Calculated properties

[DFT-PBEsol] Co₅Mo (space group P-62m, No. 189) (remark: without LO-TO splitting): highest zone-center phonon = 299 cm-1
[PET-OMat-S (machine-learned potential)] CoAgCu4 (space group P4mm) (remark: without LO-TO splitting): highest zone-center phonon = 248 cm-1
[DFT-PBEsol] AuSr₆Ba₂ (space group Fm-3m, No. 225) (remark: without LO-TO splitting): highest zone-center phonon = 122 cm-1
[PET-OMAD-S (machine-learned potential)] In₂Sc₃Mg (space group P-3m1, No. 164) (remark: without LO-TO splitting): highest zone-center phonon = 256 cm-1
[MACE-MPA-0 (machine-learned potential)] Ta₂Sr₂O₇ (space group C2/m, No. 12) (remark: without LO-TO splitting): highest zone-center phonon = 805 cm-1
[DFT-PBEsol] Ti₂WSiC₄ (space group P3m1, No. 156) (remark: without LO-TO splitting): highest zone-center phonon = 787 cm-1
[DFT-PBEsol] Zr2InAl (space group Pmmm) (remark: without LO-TO splitting): highest zone-center phonon = 268 cm-1
[DFT-PBEsol] Pd₂LaMgGe₂ (space group P-3m1, No. 164) (remark: without LO-TO splitting): highest zone-center phonon = 277 cm-1